[r2SCAN meta-GGA] orthorhombic Mn2B(013) surface: surface energy = 2.61 J/m2
[PBEsol+DMFT at 600 K with a fixed double counting, paramagnetic] tetragonal intermetallic Fe8Co (I4/mmm, #139): paramagnet's gap by DMFT = 0.0 eV, largest instantaneous local moment along one axis by DMFT = 2.47 μB, paramagnet's largest lasting local moment along one axis by DMFT = 2.00 μB
[r²SCAN+rVV10] triclinic Ba3Br4Cl2 (P1, #1): bulk modulus = 34 GPa
[r²SCAN+U] monoclinic K2Ni3F8 (potassium nickel fluoride) (C2/m, #12): shear modulus = 18 GPa, Young's modulus = 49 GPa
[derived from G0W0 from HSE06] rhombohedral InZnSbSe (R3m, #160): widening of HSE06's gap by G0W0 = 0.15 eV
[PBEsol+DMFT at 600 K with a fixed double counting, paramagnetic] cubic intermetallic RhAl2 (Fd-3m, #227): paramagnet's gap by DMFT = 0.0 eV, mass enhancement by DMFT = 1.05, electronic heat capacity coefficient γ by DMFT, per formula unit = 2.8 mJ/(mol K²), largest instantaneous local moment along one axis by DMFT = 1.10 μB, paramagnet's largest lasting local moment along one axis by DMFT = 0.03 μB
[HSE06 hybrid DFT] monoclinic Sc2MoO10Te2 (P21/c, #14): calculated least direct gap = 4.17 eV, calculated band gap with spin-orbit coupling = 4.12 eV
[r2SCAN meta-GGA] SrWN3 (P1): shear modulus = 60 GPa, Young's modulus = 154 GPa
[r²SCAN+U] rhombohedral MgNi4O8 (magnesium nickel oxide) (R-3m, #166): density = 4.76 g/cm³, energy above competing phases = 55 meV/atom
[r²SCAN+DMFT at 600 K with a fixed double counting] orthorhombic intermetallic FeCo14Ga (Cmmm, #65): magnetic ions' share of the states at the poorer edge of the gap by DMFT, taken as 0 if there is no gap or a wide band sets it = 0.00 %, mean lasting moment of the Fe atoms by DMFT = 2.39 μB
[r²SCAN+U] orthorhombic HoAlO3 (holmium aluminum oxide) (Pnma, #62), (121)-oriented surface (remark: 4f levels left out): ionization potential = 6.68 eV
[diffusion Monte Carlo on cohesion (with LDA's fixed nodes, against r²SCAN)] AlSb2Se2Cl4 (P-1): correction by diffusion Monte Carlo to the cohesive energy = 0.04 eV per atom
[diffusion Monte Carlo on cohesion (with LDA's fixed nodes, against r²SCAN)] chalcopyrite CdSiAs2: correction by diffusion Monte Carlo to the cohesive energy = -0.03 eV per atom
[r2SCAN meta-GGA] rhombohedral MgTe6O13(10-11) surface (R-3, #148): surface energy = 0.44 J/m2
[r²SCAN+DMFT at 600 K with a fixed double counting, paramagnetic] Sc2Fe3Si (P63/mmc): paramagnet's gap by DMFT = 0.0 eV, largest instantaneous local moment along one axis by DMFT = 1.99 μB, lasting local moment by DMFT = 1.01 μB
[r2SCAN meta-GGA] orthorhombic CdAg2SiS4 (Pmn21, #31): shear modulus = 16 GPa, Young's modulus = 45 GPa
[HSE06 hybrid DFT] Ag2Ga2Se3S (C2): calculated band gap = 1.67 eV
[r2SCAN meta-GGA] zinc-blende CdS(211) surface: surface energy = 0.63 J/m2
[HSE06 hybrid DFT] rhombohedral Mn3GeO6 (R3, #146) (remark: the magnetic order is undecided): magnetic moment = 0.00 μB/atom
[Boltzmann equation in PET-OMat, on a structure that the potential relaxed and DFT didn't] popovite (Cu5O10As2), temperature: 300 (remark: without scattering by spins): lattice thermal conductivity along b at 300 K by the Boltzmann equation in a learned potential = 2.60 W/(m K), lattice thermal conductivity along c at 300 K by the Boltzmann equation in a learned potential = 2.40 W/(m K)
[r2SCAN meta-GGA] tetragonal Rb2VF6 (rubidium vanadium fluoride) (I4/mmm, #139): density = 3.60 g/cm³, energy above competing phases = 11 meV/atom, cohesive energy = 4.48 eV/atom
[r2SCAN meta-GGA] rhombohedral RbYO2 (rubidium yttrium oxide) (R-3m, #166): volume = 17.1 Å³/atom
[PBEsol+DMFT at 600 K with a fixed double counting, paramagnetic] tetragonal intermetallic Fe13Co3 (P4/mmm, #123): paramagnet's gap by DMFT = 0.0 eV, largest instantaneous local moment along one axis by DMFT = 2.48 μB, paramagnet's largest lasting local moment along one axis by DMFT = 2.06 μB
[HSE06 hybrid DFT] monoclinic Ag2SnF7 (silver tin fluoride) (C2/c, #15): calculated least direct gap = 2.33 eV
[r²SCAN+U] monoclinic FeRbSi2O6 (C2/c, #15): magnetic moment = 0.00 μB/atom
[r2SCAN meta-GGA] trigonal K2LiMnH6 (potassium lithium manganese hydride) (P-3m1, #164), (10-10)-oriented surface: surface energy = 0.25 J/m2
[r²SCAN+DMFT at 600 K with a fixed double counting] monoclinic SrFe2Ge2 (strontium iron germanide) (C2/m, #12): magnetic ions' share of the states at the poorer edge of the gap by DMFT, taken as 0 if there is no gap or a wide band sets it = 0.00 %, mean lasting moment of the Fe atoms by DMFT = 1.37 μB
[r2SCAN meta-GGA] SnGeO4 (I-4): formation energy = -1.58 eV/atom
[r2SCAN meta-GGA] orthorhombic NaPb2S3 (sodium lead sulfide) (Immm, #71), (103)-oriented surface: surface energy = 0.27 J/m2
[GW (G0W0 from HSE06)] tetragonal Ca2MgHgS4 (calcium magnesium mercury sulfide) (I-42m, #121): calculated band gap = 3.82 eV
[r2SCAN meta-GGA] tetragonal Nb4CoSi (niobium cobalt silicide) (P4/mcc, #124), (101)-oriented surface, spin-paired calculation: surface energy = 2.59 J/m2
[r2SCAN meta-GGA] Zr2FeCo3 (R-3m), (10-17) surface: surface energy = 2.35 J/m2